First-principles data

Formula, System, Functional, Remark, Result
bare Ru(0001), "H2O adsorbed on a full inhibitor layer of butanoic acid (bound by nPrCOOH → C4H7O2* + ½ H2; 6.3 per nm²), 1.57 nm² cell, gas at 10 Pa", transition-state theory on rev-vdW-DF2//r2SCAN+rVV10, r2SCAN+rVV10 missed its lab check on layers' densities and losses; includes a rearrangement of the surface, "log10 of the equilibrium fractional coverage by the intact molecule at 250 °C, ignoring reactions -5.9"
OH-covered wurtzite CoO(0001) (5.7 bridging OH/nm²) as a model for the native oxide on Co, "MoO2Cl2 adsorbed on a full inhibitor layer of aniline (bound by aniline + OH* → C6H6N* + H2O; 3.6 per nm²), in-plane cell area 1.40 nm², pressure of the gas 10 Pa", transition-state theory on optB88-vdW//r2SCAN+rVV10, not checked against measurements; this method nearly closes the oxide's gap; with estimated vibrations, "log10 of the equilibrium fractional coverage by the intact molecule at 400 °C, ignoring reactions 0.0"
bare TiN(100), "tricarbonyl(trimethylenemethane)ruthenium adsorbed on a full inhibitor layer of 1-octanethiol (bound by OctSH → C8H17S* + ½ H2; 5.6 per nm²), less one molecule per cell,, 1.78 nm² cell, gas at 10 Pa", transition-state theory on r2SCAN+rVV10, not checked against measurements; its electronic state is in doubt; the reference layer relaxed to a lower form; with estimated vibrations, "log10 of the equilibrium fractional coverage by the intact molecule at 250 °C, ignoring reactions -10.0"
clean W(110), "tetrakis(tert-butoxo)hafnium adsorbed on a full inhibitor layer of butanethiol (bound by BuSH → C4H9S* + ½ H2; 6.1 per nm²), in-plane cell area 1.48 nm², pressure of the gas 10 Pa", transition-state theory on r2SCAN+rVV10, not checked against measurements; with estimated vibrations, "log10 of the equilibrium fractional coverage by the intact molecule at 250 °C, ignoring reactions -12.0"
amorphous SiO2 with 4.1 OH per nm², "tricarbonyl(trimethylenemethane)ruthenium adsorbed on a full inhibitor layer of phenol (bound by phenol + OH* → C6H5O* + H2O; 4.1 per nm²), 1.45 nm² cell, gas at 10 Pa", transition-state theory on r2SCAN+rVV10, not checked against measurements; one patch of a glass that a learned potential made; the slab has a lower form; with estimated vibrations, "log10 of the equilibrium fractional coverage by the intact molecule at 250 °C, ignoring reactions -9.2"
a-HfO₂ with a surface OH coverage of 6.7 per nm², "HfCl4 adsorbed on a full inhibitor layer of benzotriazole (bound by benzotriazole + OH* → C6H4N3* + H2O; 4.2 per nm²), less one molecule per cell,, in-plane cell area 1.19 nm², pressure of the gas 10 Pa", transition-state theory on ωB97M-V//r2SCAN+rVV10, not checked against measurements; it binds more strongly between the inhibitors; one patch of a glass that a learned potential made; rates may be too high at low temperature; with estimated vibrations, "log10 of the equilibrium fractional coverage by the intact molecule at 250 °C, ignoring reactions -2.5"
Mo(110) surface covered by half a monolayer of oxygen on triply coordinated sites in a (2×1) pattern, "MoO2Cl2 adsorbed on a full inhibitor layer of butanethiol (bound by BuSH → C4H9S* + ½ H2; 5.0 per nm²), in-plane cell area 1.82 nm², pressure of the gas 10 Pa", transition-state theory on optB88-vdW//r2SCAN+rVV10, not checked against measurements; with estimated vibrations, "log10 of the equilibrium fractional coverage by the intact molecule at 400 °C, ignoring reactions -7.5"
clean Cu(111), "dimethylbis(methylcyclopentadienyl)hafnium adsorbed on a full inhibitor layer of butanethiol (bound by BuSH → C4H9S* + ½ H2; 6.1 per nm²), in-plane cell area 1.48 nm², pressure of the gas 10 Pa", transition-state theory on r2SCAN+rVV10, not checked against measurements; with estimated vibrations, "log10 of the equilibrium fractional coverage by the intact molecule at 250 °C, ignoring reactions -10.9"